First-principles data

r2SCAN+rVV10 gives triclinic C14H10ClN3S in P-1 a 3p-projected electron count per S site in the occupied bands of 4.4, a band center ε_3p − E_VBM of occupied S states of -1.41 eV, a 3p-projected electron count per Cl site in the occupied bands of 5.1 and a band center ε_3p − E_VBM of occupied Cl states of -3.53 eV.
r²SCAN predicts that La5Mg8Sn8 in C2/m has a 5p-projected electron count per Sn site in the occupied bands of 3.7 and an occupied Sn 5p band center relative to the Fermi level of -2.32 eV.
r2SCAN+U gives monoclinic PbMnF4 in C2/c a 6s-projected electron count per Pb site in the occupied bands of 1.9, a band center ε_6s − E_VBM of occupied Pb states of -5.93 eV, a 6p-projected electron count per Pb site in the occupied bands of 0.7, a band center ε_6p − E_VBM of occupied Pb states of -4.78 eV, a 3d-projected electron count per Mn site in the occupied bands of 5.1 and a band center ε_3d − E_VBM of occupied Mn states of -1.71 eV.
r2SCAN+rVV10 predicts that triclinic C15H18ClIN2O2Pt in P-1 has a 2p-projected electron count per C site in the occupied bands of 2.8, a band center ε_2p − E_VBM of occupied C states of -5.01 eV, a 2p-projected electron count per O site in the occupied bands of 4.4, a band center ε_2p − E_VBM of occupied O states of -3.91 eV, a 5p-projected electron count per I site in the occupied bands of 5.5 and a band center ε_5p − E_VBM of occupied I states of -0.42 eV.
r²SCAN gives Lu2FeS4 in Fd-3m a 5d-projected electron count per Lu site in the occupied bands of 1.9, a 4f-projected electron count per Lu site in the occupied bands of 14, a band center ε_4f − E_VBM of occupied Lu states of -4.86 eV, a 3d-projected electron count per Fe site in the occupied bands of 6.3, a band center ε_3d − E_VBM of occupied Fe states of -3.38 eV and a 3p-projected electron count per S site in the occupied bands of 4.8.
r2SCAN+U gives monoclinic CaLa3Fe4O12 in Pm a 2p-projected electron count per O site in the occupied bands of 5.0 and an occupied O 2p band center relative to the Fermi level of -2.83 eV.
r²SCAN predicts that SrCaPd4Sn2 in P-6m2 has a 4d-projected electron count per Pd site in the occupied bands of 9.5, an occupied Pd 4d band center relative to the Fermi level of -3.00 eV, a 5s-projected electron count per Sn site in the occupied bands of 1.5, an occupied Sn 5s band center relative to the Fermi level of -7.75 eV, a 5p-projected electron count per Sn site in the occupied bands of 3.1 and an occupied Sn 5p band center relative to the Fermi level of -2.84 eV.
r2SCAN+rVV10 predicts that orthorhombic LaSn2Sb2 in Cmcm has a 5p-projected electron count per Sn site in the occupied bands of 2.3, a 5s-projected electron count per Sb site in the occupied bands of 1.6, an occupied Sb 5s band center relative to the Fermi level of -9.08 eV, a 5p-projected electron count per Sb site in the occupied bands of 3.4 and an occupied Sb 5p band center relative to the Fermi level of -2.42 eV.
r²SCAN gives tetragonal ScNi4As2 in P42/mnm a 4p-projected electron count per As site in the occupied bands of 3.9 and an occupied As 4p band center relative to the Fermi level of -5.04 eV.
r²SCAN gives monoclinic La2Rh3Ir3B4 in P2/m a 5d-projected electron count per La site in the occupied bands of 2.1, an occupied La 5d band center relative to the Fermi level of -3.41 eV, a 4f-projected electron count per La site in the occupied bands of 0.3, an occupied La 4f band center relative to the Fermi level of -2.36 eV, a 4d-projected electron count per Rh site in the occupied bands of 8.1 and an occupied Rh 4d band center relative to the Fermi level of -3.19 eV.
r²SCAN gives Ni3RhPt2 in P4/mmm a 3d-projected electron count per Ni site in the occupied bands of 8.7, an occupied Ni 3d band center relative to the Fermi level of -2.16 eV, a 4d-projected electron count per Rh site in the occupied bands of 8.3, an occupied Rh 4d band center relative to the Fermi level of -2.90 eV, a 5d-projected electron count per Pt site in the occupied bands of 9.0 and an occupied Pt 5d band center relative to the Fermi level of -3.73 eV.
r²SCAN predicts that rhombohedral Ag6AlF12 in R-3 has a 4d-projected electron count per Ag site in the occupied bands of 9.6, an occupied Ag 4d band center relative to the Fermi level of -2.07 eV, a 3p-projected electron count per Al site in the occupied bands of 0.5, an occupied Al 3p band center relative to the Fermi level of -5.25 eV, a 2p-projected electron count per F site in the occupied bands of 5.7 and an occupied F 2p band center relative to the Fermi level of -4.27 eV.
r2SCAN+rVV10 gives monoclinic Mg4SnSe6 in Cc a 5s-projected electron count per Sn site in the occupied bands of 1.2, a band center ε_5s − E_VBM of occupied Sn states of -7.88 eV, a 5p-projected electron count per Sn site in the occupied bands of 2.2, a 4p-projected electron count per Se site in the occupied bands of 5.1 and a band center ε_4p − E_VBM of occupied Se states of -1.79 eV.
r²SCAN gives Ti3VC2Sb2 in P3m1 a 5s-projected electron count per Sb site in the occupied bands of 1.6, an occupied Sb 5s band center relative to the Fermi level of -10.11 eV, a 5p-projected electron count per Sb site in the occupied bands of 3.5 and an occupied Sb 5p band center relative to the Fermi level of -3.92 eV.
r²SCAN predicts that rhombohedral MgNb3Fe8 in R3m has a 4d-projected electron count per Nb site in the occupied bands of 4.4, an occupied Nb 4d band center relative to the Fermi level of -2.43 eV, a 3d-projected electron count per Fe site in the occupied bands of 6.8 and an occupied Fe 3d band center relative to the Fermi level of -2.56 eV.
r2SCAN+U gives tetragonal BaLaTi2O6 in P4/mmm a 5p-projected electron count per Ba site in the occupied bands of 5.9, an occupied Ba 5p band center relative to the Fermi level of -13.76 eV, a 5d-projected electron count per La site in the occupied bands of 1.1, an occupied La 5d band center relative to the Fermi level of -5.97 eV, a 4f-projected electron count per La site in the occupied bands of 0.2 and an occupied La 4f band center relative to the Fermi level of -4.73 eV.
r²SCAN gives monoclinic BaTi2TeO8 in C2/m a 5p-projected electron count per Ba site in the occupied bands of 6.0, a band center ε_5p − E_VBM of occupied Ba states of -10.06 eV, a 3d-projected electron count per Ti site in the occupied bands of 2.1, a band center ε_3d − E_VBM of occupied Ti states of -2.11 eV, a 5s-projected electron count per Te site in the occupied bands of 0.6 and a band center ε_5s − E_VBM of occupied Te states of -9.11 eV.
r²SCAN gives tetragonal PtAgIn4 in P4/mmm a 5p-projected electron count per In site in the occupied bands of 2.0 and an occupied In 5p band center relative to the Fermi level of -3.37 eV.
r²SCAN predicts that monoclinic Zr2Au6Zn in C2/m has a 4d-projected electron count per Zr site in the occupied bands of 3.2, an occupied Zr 4d band center relative to the Fermi level of -2.89 eV, a 5d-projected electron count per Au site in the occupied bands of 9.6, an occupied Au 5d band center relative to the Fermi level of -5.01 eV, a 3d-projected electron count per Zn site in the occupied bands of 10 and an occupied Zn 3d band center relative to the Fermi level of -7.53 eV.
r²SCAN gives orthorhombic samarium(III) fluoride a 5d-projected electron count per Sm site in the occupied bands of 0.9, a band center ε_5d − E_VBM of occupied Sm states of -2.22 eV, a 2p-projected electron count per F site in the occupied bands of 5.6 and a band center ε_2p − E_VBM of occupied F states of -1.34 eV.
r²SCAN predicts that ScCu8Ga3 in P3m1 has a 3d-projected electron count per Sc site in the occupied bands of 1.9, an occupied Sc 3d band center relative to the Fermi level of -2.61 eV, a 3d-projected electron count per Cu site in the occupied bands of 9.7, an occupied Cu 3d band center relative to the Fermi level of -3.34 eV, a 4s-projected electron count per Ga site in the occupied bands of 1.3 and an occupied Ga 4s band center relative to the Fermi level of -6.40 eV.
r2SCAN+rVV10 gives orthorhombic RbAuPuTe3 in Cmcm a 4p-projected electron count per Rb site in the occupied bands of 6.0, an occupied Rb 4p band center relative to the Fermi level of -11.42 eV, a 5d-projected electron count per Au site in the occupied bands of 9.7, an occupied Au 5d band center relative to the Fermi level of -4.18 eV, a 6d-projected electron count per Pu site in the occupied bands of 2.5 and a 5f-projected electron count per Pu site in the occupied bands of 5.2.
r²SCAN gives tetragonal ordered Hf2Ga0.5Al0.5 in P4/mcc a 5d-projected electron count per Hf site in the occupied bands of 3.0, an occupied Hf 5d band center relative to the Fermi level of -1.20 eV, a 4s-projected electron count per Ga site in the occupied bands of 1.0, an occupied Ga 4s band center relative to the Fermi level of -6.61 eV, a 4p-projected electron count per Ga site in the occupied bands of 2.5 and an occupied Ga 4p band center relative to the Fermi level of -2.42 eV.
r²SCAN predicts that monoclinic Mg3Au7 in C2/m has a 5d-projected electron count per Au site in the occupied bands of 9.8 and an occupied Au 5d band center relative to the Fermi level of -4.84 eV.
r²SCAN gives monoclinic Y2RuSn2 in C2/m a 4d-projected electron count per Y site in the occupied bands of 2.0, an occupied Y 4d band center relative to the Fermi level of -2.04 eV, a 4d-projected electron count per Ru site in the occupied bands of 7.6, an occupied Ru 4d band center relative to the Fermi level of -1.77 eV, a 5s-projected electron count per Sn site in the occupied bands of 1.3 and an occupied Sn 5s band center relative to the Fermi level of -7.75 eV.
r²SCAN predicts that tetragonal Cs4Au2Te in I-42d has a 5p-projected electron count per Te site in the occupied bands of 5.3 and a band center ε_5p − E_VBM of occupied Te states of -0.15 eV.
r2SCAN+rVV10 gives rhombohedral ordered Ba3As0.5P1.5 in R3 a 5p-projected electron count per Ba site in the occupied bands of 6.0, a band center ε_5p − E_VBM of occupied Ba states of -12.92 eV, a 4s-projected electron count per As site in the occupied bands of 1.8, a band center ε_4s − E_VBM of occupied As states of -8.57 eV, a 4p-projected electron count per As site in the occupied bands of 5.0 and a band center ε_4p − E_VBM of occupied As states of -0.58 eV.
r2SCAN+rVV10 gives beta-AuSe in C2/m a 5d-projected electron count per Au site in the occupied bands of 9.4, an occupied Au 5d band center relative to the Fermi level of -3.86 eV, a 4p-projected electron count per Se site in the occupied bands of 4.4 and an occupied Se 4p band center relative to the Fermi level of -3.43 eV.
r2SCAN+rVV10 predicts that triclinic C6H9O9P3 in P-1 has a 2p-projected electron count per O site in the occupied bands of 5.0 and a band center ε_2p − E_VBM of occupied O states of -3.31 eV.
r²SCAN gives orthorhombic MnAlP in Pnma a 3d-projected electron count per Mn site in the occupied bands of 6.0, an occupied Mn 3d band center relative to the Fermi level of -2.56 eV, a 3p-projected electron count per Al site in the occupied bands of 2.1, a 3p-projected electron count per P site in the occupied bands of 3.7 and an occupied P 3p band center relative to the Fermi level of -5.34 eV.
r²SCAN predicts that hexagonal silicon pyrophosphate (SiP2O7) in P63/m has a 3p-projected electron count per Si site in the occupied bands of 1.0, a band center ε_3p − E_VBM of occupied Si states of -6.97 eV, a 3p-projected electron count per P site in the occupied bands of 1.1, a band center ε_3p − E_VBM of occupied P states of -5.99 eV, a 2p-projected electron count per O site in the occupied bands of 5.1 and a band center ε_2p − E_VBM of occupied O states of -3.17 eV.
r2SCAN+rVV10 predicts that monoclinic Na2USnTe4 in P2/m has a 5s-projected electron count per Te site in the occupied bands of 1.7, a band center ε_5s − E_VBM of occupied Te states of -10.80 eV, a 5p-projected electron count per Te site in the occupied bands of 4.6 and a band center ε_5p − E_VBM of occupied Te states of -2.28 eV.